DFT results

Formula  Space group  System  Theory  Remark  Result
MnFe3  P4/mmm  -  DFT-r2SCAN  -  mean density of states in a window of roughly ±0.4 eV centred on E_F 0.630 states/eV per atom; spin polarization near the Fermi level 21.76 %; max. atomic spin moment m_s 2.571 μ_B
Ca1 Ga1 Pd2 Sr1  P2  superlattice period 2 + 2  GAM  -  mean density of states in a window of roughly ±0.4 eV centred on E_F 0.496 states/eV per atom
In8 S2 Se1 Te1  Pmm2  superlattice period 2 + 2  HSE12s  doubtful  mean density of states in a window of roughly ±0.4 eV centred on E_F 0.224 states/eV per atom
Ru1 Ti1  P4/nmm  -  vdW-DF3-opt2  -  mean density of states in a window of roughly ±0.4 eV centred on E_F 0.870 states/eV per atom
Ru1 Ta3  Cmcm  -  DFT-r2SCAN  -  mean density of states in a window of roughly ±0.4 eV centred on E_F 0.545 states/eV per atom
CuRuAl2  P4/mmm  2 + 2 superlattice  DFT-r2SCAN  -  mean density of states in a window of roughly ±0.4 eV centred on E_F 0.362 states/eV per atom
Ca1 Se2 Y1  P4/mmm  -  DFT-r2SCAN  -  mean density of states in a window of roughly ±0.4 eV centred on E_F 0.309 states/eV per atom
Mg2 Pt3 Ta1  P4/mmm  -  DFT-PBEsol  -  mean density of states in a window of roughly ±0.4 eV centred on E_F 0.409 states/eV per atom
Hf1 Ru1 Sc1  Pmmm  superlattice period 1 + 1  rSCAN  -  mean density of states in a window of roughly ±0.4 eV centred on E_F 0.762 states/eV per atom
Al1 Fe3 Si2  P4/mmm  -  DFT-r2SCAN  -  mean density of states in a window of roughly ±0.4 eV centred on E_F 0.593 states/eV per atom
Pt10CdIn  Cmmm  2 + 2 superlattice  DFT-r2SCAN  doubtful: the average over energy may be far from the value at the Fermi level itself, and can even change the other way  mean density of states in a window of roughly ±0.4 eV centred on E_F 0.806 states/eV per atom
Ag1 Ba1 Pd1 Sb2  P4/nmm  -  DFT-r2SCAN  -  mean density of states in a window of roughly ±0.4 eV centred on E_F 0.344 states/eV per atom
Ca1 Ga4 La1  F-43m  -  HSE12  -  mean density of states in a window of roughly ±0.4 eV centred on E_F 0.435 states/eV per atom
TiAlB4  P6/mmm  2 + 2 superlattice  r2SCAN+rVV10  -  mean density of states in a window of roughly ±0.4 eV centred on E_F 0.188 states/eV per atom
Ga2 Pt2 Y1  P4/nmm  -  DFT-r2SCAN  -  mean density of states in a window of roughly ±0.4 eV centred on E_F 0.463 states/eV per atom
Ga1 Ni1 Pt2  I4/mmm  -  DFT-PBEsol  -  mean density of states in a window of roughly ±0.4 eV centred on E_F 0.996 states/eV per atom; spin polarization near the Fermi level -22.38 %; G_VRH 74.25 GPa; Young's modulus (Voigt–Reuss–Hill average) 201.3 GPa; elastic constant C11 307.4 GPa; elastic constant C12 199.7 GPa
N1 Nb2 Zr1  P4/nmm  -  AM05  -  mean density of states in a window of roughly ±0.4 eV centred on E_F 0.798 states/eV per atom
Co1 Ge2 V1  P4/nmm  -  DFT-PBEsol  -  mean density of states in a window of roughly ±0.4 eV centred on E_F 0.837 states/eV per atom
Cr4 In1  I4/m  -  DFT-HSE06  not the ground state; doubtful  mean density of states in a window of roughly ±0.4 eV centred on E_F 0.426 states/eV per atom
Y4CdPdAg2  P4/nmm  2 + 2 superlattice  DFT-HSE06  -  mean density of states in a window of roughly ±0.4 eV centred on E_F 0.497 states/eV per atom
Fe1 Mn1 Mo2 V4  Pmm2  -  HISS  -  mean density of states in a window of roughly ±0.4 eV centred on E_F 0.334 states/eV per atom
Ag5 Pd5 Sn2  Pmmm  superlattice period 1 + 1  DFT-r2SCAN  -  mean density of states in a window of roughly ±0.4 eV centred on E_F 0.305 states/eV per atom
Ge2 Mg2 Sr1  I4/mmm  -  TASK  -  mean density of states in a window of roughly ±0.4 eV centred on E_F 0.190 states/eV per atom
La1 Pt4  I4/mmm  -  DFT (LDA)  -  mean density of states in a window of roughly ±0.4 eV centred on E_F 1.081 states/eV per atom
Rh3 Ru1 Zr4  Amm2  -  MS0  -  mean density of states in a window of roughly ±0.4 eV centred on E_F 0.451 states/eV per atom
Al1 Bi4 In1 Sr2  P4/mmm  superlattice period 1 + 1  DFT-PBEsol  doubtful: the k-mesh, or the interpolation on it, may be too coarse  mean density of states in a window of roughly ±0.4 eV centred on E_F 0.493 states/eV per atom
Sc1 Se2  P4/nmm  -  DFT-HSE06  -  mean density of states in a window of roughly ±0.4 eV centred on E_F 0.134 states/eV per atom
ordered GaSb0.5As0.5  P3m1  superlattice period 1 + 1  DFT-PBEsol  -  mean density of states in a window of roughly ±0.4 eV centred on E_F 0.060 states/eV per atom
Ca2 Co2 Si1 Sn1  P21/m  superlattice period 2 + 2  DFT-PBEsol  -  mean density of states in a window of roughly ±0.4 eV centred on E_F 0.775 states/eV per atom
Ba1 Ge2 Ni2 Si2 Sr1 Zn2  C222  superlattice period 1 + 1  DFT-HSE06  -  mean density of states in a window of roughly ±0.4 eV centred on E_F 0.236 states/eV per atom
Co1 Mn1 Pb1 Zr1  F-43m  -  TM  not the ground state  mean density of states in a window of roughly ±0.4 eV centred on E_F 1.030 states/eV per atom; spin polarization near the Fermi level -65.10 %; max. atomic spin moment m_s 3.225 μ_B
Au2 In2 Sn1  P3m1  -  DFT-PBEsol  -  mean density of states in a window of roughly ±0.4 eV centred on E_F 0.403 states/eV per atom